Calculated properties

compound	space group	case	theory	remark	surface energy γ [J/m²]	expt.
WC-type HfS	P-6m2	(10-12) surface	r2SCAN meta-GGA	-	1.74	-
monoclinic As₁₆S₁₇(101) surface	P2	-	r2SCAN+rVV10	-	0.17	-
tetragonal BaSn₂P₂(001) surface	P4₂mc	-	r2SCAN meta-GGA	may be polar	0.56	-
Ge	P43212	(201) surface	r2SCAN meta-GGA	may be polar	0.89	Ge (Fd-3m): surface energy 1.06 J/m² ({111} implied)
monoclinic SnGe₂O₆(310) surface	C2/c	-	r2SCAN meta-GGA	perhaps lowered by a distortion	0.99	-
B32 NaTl(331) surface	-	-	r2SCAN meta-GGA	-	0.35	-
hexagonal MnCu₄In(101̄2) surface	P6₃mc	-	r2SCAN meta-GGA	-	1.55	-
rhombohedral In₆WO₁₂(213̄1) surface	R3̄	-	r2SCAN meta-GGA	perhaps lowered by a distortion	1.01	-
tetragonal BaTe₃(100) surface	P4̄2₁m	-	r2SCAN meta-GGA	-	0.27	-
AgIn2AsTe2	I-4m2	(001) surface	r2SCAN+rVV10	may be polar	0.90	-
AgHg2BSe4	I-42m	(102) surface	r2SCAN+rVV10	-	0.34	-
triclinic SrZnV(PO₄)₂(001) surface	P1̄	-	r2SCAN+U	-	0.78	-
trigonal KAlTiO₄(101̄2) surface	P31c	-	r2SCAN meta-GGA	may be polar	1.26	-
rhombohedral InSnS₃(0001) surface	R3̄	-	r2SCAN+rVV10	-	0.17	-
tetragonal ordered Ta₀.₆Nb₀.₄(107) surface	I4/mmm	-	r2SCAN meta-GGA	-	2.51	-
La2MgMnO6	P21/c	(110) surface	r2SCAN+U	-	1.47	-
monoclinic Fe₂Ni₅(113̄) surface	C2/c	-	r2SCAN meta-GGA	-	2.30	-
tetragonal Tb₅Tl₃(101) surface	I4/mcm	-	r2SCAN meta-GGA	perhaps lowered by a distortion	1.01	-
orthorhombic Sb₃AsS₆(012) surface	Pmc2₁	-	r2SCAN+rVV10	-	0.29	-
orthorhombic Ag₃SbS₄(230) surface	Pmn2₁	-	r2SCAN+rVV10	-	0.37	-
CuCdGaS3	Cm	(11-2) surface	r2SCAN meta-GGA	-	0.54	-
monoclinic Na₂Ti₃O₇(100) surface	P2₁/m	-	r2SCAN meta-GGA	-	0.49	-
Cd2SiS4	I-4	(100) surface	r2SCAN+rVV10	-	0.91	-
hexagonal PbSc₃N₂(101̄1) surface	P6₃/mmc	-	r2SCAN meta-GGA	-	1.40	-